First-principles data

monoclinic Au5Ag2 [C2/c, monoclinic]
functional: EAM (force field)
volume: 17 Å³ per atom

Zr2InN [P63/mmc], P substituting for N, 1 in 8
functional: GGA-PBEsol
substitution energy: 2.0 eV

Ga4Se3S [C2/m], sheet, 2 layers
functional: r2SCAN+rVV10
calculated smallest direct gap: 2.111 eV

Zr3S [P1], neutral S interstitial, 32-atom cell
functional: r2SCAN+D3(BJ)-ATM
density of states within about 0.4 eV of the Fermi level: 0.707 states/eV per atom

monoclinic Mn3FeB4 [Pm, monoclinic], Cr at the Fe position (CrFe), 1/4 substitution
functional: SevenNet-0 (machine-learned potential)
substitution energy: -0.5 eV

Ta2WMo6 [C2/m], (110) surface, 8.4 Å film
functional: r2SCAN meta-GGA
mean distance to the nearest neighbour: 2.597 Å
distance between the film's outermost nuclei: 7.559 Å
shortest distance between two atoms: 2.463 Å

triclinic ordered Ge1.5Si5.5C [P1, triclinic], P at the C position (PC) (next to 4 Si), 1/4 substitution
functional: r2SCAN+SOC
density of states within about 0.4 eV of the Fermi level: 0.122 states/eV per atom

hexagonal Y2Ir3Ga [P63/mmc, hexagonal], Si at the Ga position (SiGa), 1/6 substitution
functional: r2SCAN+SOC
substitution energy: -0.7 eV

trigonal PbSn2Se2Te(11-20) slab [P3m1, trigonal], 8.6 Å thick film
functional: r2SCAN meta-GGA
ionization energy: 4.7 eV

hexagonal Sr2Pt3Zn6 [P-62m, hexagonal]
functional: SG4
remark: doubtful: it includes the strain energy of another functional's geometry
formation energy: -0.4 eV per atom

Hf3Ti2In, (010) slab, thickness ≈ 13 Å, indexed as {110} in the underlying tetragonal cell
functional: optPBE-vdW
work function: 4.2 eV

TiVO4 [P21/m], (010) surface, 7.3 Å film
functional: GGA-PBEsol
largest spin moment on one atom: 0.932 μB

tetragonal CoSn4(100) slab [P4/nbm, tetragonal], 6.2 Å thick film
functional: r2SCAN+rVV10
remark: doubtful: it includes the strain energy of another functional's geometry
surface energy: 0.5 J/m²

Hf2Co3Ge, (10-10) slab, thickness ≈ 9 Å, indices referred to the ordered cell, Cu substituted for the outermost Co
functional: r2SCAN meta-GGA
density of states within about 0.2 eV of the Fermi level: 0.680 states/eV per atom

monoclinic ScZr4In [C2/m, monoclinic], Hf at the Sc position (HfSc), 1/6 substitution
functional: DFT-LDA
remark: doubtful: it includes the strain energy of another functional's geometry
substitution energy: 0.3 eV

tetragonal Y2ScAlN4 [I-4, tetragonal], O at the N position (ON), 25% O doping
functional: r2SCAN meta-GGA
lattice constant a: 5.022 Å
lattice constant c: 9.494 Å
mean distance from the doped site to its 4 nearest neighbours: 2.181 Å
change in volume per atom: -0.441 %